{"formula": "the reaction CH3N(CH)CH* → CH3NCH* + CH* on Pt(111)", "xc": "RPBE//rev-vdW-DF2", "remark": "not checked against measurements", "energy of reaction with all species adsorbed separately [eV]": -0.37}
{"formula": "α-AlF3(01-12) with one added AlF3 unit", "case": "ligand transfer F* + GeCl4 → Cl* + GeFCl3, which hands Cl to the added Al atom (originally bonded to 5 F), 1.92 nm² cell", "xc": "RPBE//r2SCAN+rVV10", "remark": "not checked against measurements; the product has a lower form", "E_rxn, isolated reactants to isolated products [eV]": 0.39, "product desorption energy [eV]": -0.35}
{"formula": "(0001) face of beta-Si3N4 carrying 6.0 NH2 and 6.0 NH groups per square nanometer", "case": "etch step (*N)ZrF3 + HCl(g) → *NH + ZrClF3(g) (HCl breaking the last Zr-N back bond; once the site has reacted with 2 HF; Zr in place of the reacting Si atom; the site also has a dative bond to *NH2), 1.50 nm² supercell", "xc": "rev-vdW-DF2//r2SCAN+rVV10", "remark": "not checked against measurements", "E(separated products) − E(separated reactants) [eV]": 0.41}
{"formula": "the reaction Si3H8* → SiH3SiH2SiH2* + H* on Si-terminated tetragonal MoSi2(112) precovered with 1.8 C6H6 per nm²", "case": "1.65 nm² cell", "xc": "RPBE//rev-vdW-DF2", "remark": "not checked against measurements; an adsorbed state may be short-lived", "energy of reaction with all species adsorbed separately [eV]": -0.66}
{"formula": "reaction Ti(N(CH3)2)Cl2* → Ti(N(CH3)2)Cl* + Cl* on Si-terminated C49-TiSi2(021) (axes a < c < b)", "xc": "rev-vdW-DF2", "remark": "this method puts whole depositions too far uphill", "energy of reaction with all species adsorbed separately [eV]": -0.60}
{"formula": "Ge-terminated Si(001)-2×1, otherwise clean", "case": "reaction SiHCl* → SiCl* + H* (decomposition of an adsorbed fragment; the group's H moves to a surface Ge atom that is two bonds from its site) bridging the two atoms of one dimer (Ge and Ge), 2.36 nm² surface cell", "xc": "HSE06-D3(BJ)//r2SCAN+rVV10", "remark": "not checked against measurements", "reaction energy [eV]": 0.36}
{"formula": "amorphous-phase GeS2", "case": "reaction Ge-S + NH3 → Ge-NH2 + H-S of one molecule with one Ge-S bond, search over bonds of this kind, lowest result", "xc": "r2SCAN on r2SCAN+rVV10 geometries", "remark": "the same calculation in r2SCAN+rVV10 missed its lab check on reaction energies; a learned potential made the glass; includes a settling of the glass itself", "ΔE_rxn (vs. free molecule + empty glass, negative = favourable) [eV]": -0.67}
{"formula": "amorphous-phase As2Se3", "case": "reaction As-Se + HCl → As-Cl + H-Se of one molecule with one As-Se bond, local geometry of one site picked for low-energy transition and final states: 2.43 Å bond from the attacked As (3 Se ligands) to the leaving Se (bound to 2 As, 88° apart)", "xc": "rev-vdW-DF2 on r2SCAN+rVV10 geometries", "remark": "the same calculation in r2SCAN+rVV10 missed its lab check on reaction energies; a learned potential made the glass", "ΔE_rxn (vs. free molecule + empty glass, negative = favourable) [eV]": -0.32}
{"formula": "Si(100)-(2×1):H with one H on each dimer atom", "case": "etch step (*Si)SiBr3 + Br(g) → *Si• + SiBr4(g) (Br• breaking the last Si-Si back bond; once the site has reacted with 2 HBr), surface unit cell of 1.18 nm²", "xc": "rev-vdW-DF2//r2SCAN+rVV10", "remark": "not checked against measurements; the path was followed in a higher electronic state; without the halogen atom's spin-orbit coupling", "energy of the adsorbed product state with respect to the separated reactants [eV]": -1.95}
{"formula": "H-covered Ge(110) surface, apart from the reacting sites", "case": "reaction F* + H* → HF(g) (recombinative desorption) at two top atoms that face each other across a trough (Ge-F and Sn-H), surface cell area 1.36 nm²", "xc": "r2SCAN+rVV10", "remark": "not checked against measurements", "energy change of reaction, final state = separated products [eV]": 1.77, "energy change of reaction up to the adsorbed products [eV]": 1.16, "desorption energy of the gaseous product [eV]": 0.60}
{"formula": "Ir(CH2CHCHCH)(ads) → Ir(ads) + CH2CHCHCH(ads) on Ir(100)", "xc": "r2SCAN+rVV10//rev-vdW-DF2", "remark": "this method puts whole depositions too far uphill", "energy of reaction with all species adsorbed separately [eV]": -0.21}
{"formula": "scission of surface-bound CH3OH into surface-bound CH3 and OH on Mo(110) predosed with Cl to 5.3 atoms/nm²", "case": "1.12 nm² surface supercell", "xc": "r2SCAN+rVV10//rev-vdW-DF2", "remark": "not checked against measurements; the layer rearranges into a higher form than its reference, and a lower one may exist", "energy of reaction with all species adsorbed separately [eV]": -1.33}
{"formula": "surface reaction SiHCl3* → SiHCl2* + Cl* on the (110) face of CsCl-type RuSi with mixed Ru–Si termination and 6.2 preadsorbed CO per nm²", "case": "0.97 nm² surface supercell", "xc": "rev-vdW-DF2", "remark": "not checked against measurements; the surface itself rearranges", "energy of reaction with all species adsorbed separately [eV]": -0.65}
{"formula": "dissociation of adsorbed HCHO into adsorbed CH2 and O on PF3-precovered Rh(111) (3.0 PF3 per nm²)", "case": "1.01 nm² surface supercell", "xc": "RPBE//rev-vdW-DF2", "remark": "not checked against measurements", "energy of reaction with all species adsorbed separately [eV]": -0.12}
{"formula": "reaction H2* → 2 H* on Ru(10-15) precovered with 1.8 dmbd per nm²", "case": "1.69 nm² cell, dmbd: 2,3-dimethylbutadiene", "xc": "RPBE//rev-vdW-DF2", "remark": "not checked against measurements; an adsorbed state may be short-lived; it may split as it lands", "energy of reaction with all species adsorbed separately [eV]": -0.69}
{"formula": "reaction Al(dmap)I* → Al(dmap)* + I* on Al/Cu-terminated θ-CuAl2(101)", "case": "dmap: 1-dimethylamino-2-propoxide", "xc": "rev-vdW-DF2", "remark": "this method puts whole depositions too far uphill", "energy of reaction with all species adsorbed separately [eV]": -0.02}